Calculations on the S$_{\mathrm{O}}$-Sr$_{\mathrm{Hf}}$ associate in monoclinic hafnia in P2$_{1}$/c (ground-state configuration in each charge state) with r²SCAN (remark: not checked against measurements) yield a relaxation volume at charge +2, Fermi level at the top of the valence band of 18.0 Å³, a relaxation volume for q = +2, E$_{F}$ at the CBM of 19.8 Å³, a change in formation energy per unit tensile biaxial strain in the (001) plane for charge state +2 with the Fermi level at the valence band maximum of -380 meV/% and a formation energy change per unit tensile strain under [100] uniaxial stress, q = +2, E$_{F}$ at the valence band maximum of -127 meV/%.

With DD-r²SCAN, we obtain for As on Si's site next to Ga on Si's site in α-quartz SiO2 in P3221 (in its lowest form at each charge) (remark: not checked against measurements) a relaxation volume at charge +1, Fermi level at the top of the valence band of 2.4 Å³ and a relaxation volume for q = +1, E$_{F}$ at the CBM of 23.0 Å³.

Calculations on In on Ta's site next to a vacancy of Ta in rock-salt TaC in Fm-3m (in the lowest form on its migration path) with r²SCAN (remark: a rival form or path lies close; not checked against measurements) yield a V$_{rel}$ of 1.8 Å³.

With DD-r²SCAN, we obtain for the Na$_{\mathrm{Ca}}$-H$_{\mathrm{i}}$ associate in cubic calcium fluoride (ground-state configuration in each charge state) (remark: not checked against measurements) a relaxation volume at charge +1, Fermi level at the top of the valence band of 6.0 Å³ and a relaxation volume for q = +1, E$_{F}$ at the CBM of 17.4 Å³.

Calculations on Bi$_{\mathrm{B}}$ in cubic boron arsenide (ground-state configuration in each charge state) with DD-r²SCAN (remark: not checked against measurements) yield a relaxation volume at charge +1, Fermi level at the top of the valence band of 29.2 Å³, a relaxation volume for q = +1, E$_{F}$ at the CBM of 28.1 Å³, a change in formation energy per unit tensile biaxial strain in the (001) plane for charge state +1 with the Fermi level at the valence band maximum of -406 meV/% and a formation energy change per unit tensile strain under [110] uniaxial stress, q = +1, E$_{F}$ at the valence band maximum of -200 meV/%.

Calculations on the O$_{\mathrm{C}}$-Si$_{\mathrm{C}}$ associate in 4H-silicon carbide in P6$_{3}$mc (ground-state configuration in each charge state) with r²SCAN (remark: not checked against measurements) yield a relaxation volume at charge +2, Fermi level at the top of the valence band of 15.4 Å³, a relaxation volume for q = +2, E$_{F}$ at the CBM of 16.2 Å³, a change in formation energy per unit tensile biaxial strain in the (001) plane for charge state +2 with the Fermi level at the valence band maximum of -518 meV/%, a strain sensitivity of the defect formation energy under [100] uniaxial tensile stress, signed minimum over orientations (q = +2, Fermi level at VBM) of -231 meV/% and an upper limit over orientations of the formation energy vs. tensile strain slope, uniaxial stress along [100], charge +2, Fermi energy at the valence band edge of -160 meV/%.

Calculations on interstitial Mo in HfSiO4 in I41/amd (in the lowest form on its migration path) with PBEsol (remark: not checked against measurements) yield a relaxation volume at charge +2, Fermi level at the top of the valence band of 11.7 Å³ and a relaxation volume for q = +2, E$_{F}$ at the CBM of 19.0 Å³.

With r²SCAN, we obtain for Pt$_{\mathrm{Ge}}$ in diamond-cubic germanium in Fd-3m (ground-state configuration in each charge state) (remark: the spin is unsure) a relaxation volume ΔV$_{rel}$ of the 0 charge state of -1.2 Å³, a lowest (most negative or least positive) strain derivative of the formation energy among defect orientations, (001) biaxial tension, q = 0 of -57 meV/%, a max. slope of formation energy vs. (001) biaxial tensile strain across orientational variants of the defect, charge 0 of 135 meV/%, a rate of change of the formation energy with uniaxial-stress tensile strain along [110], q = 0, lowest value over orientations of -28 meV/% and a rate of change of the formation energy with uniaxial-stress tensile strain along [110], q = 0, highest value over orientations of 66 meV/%.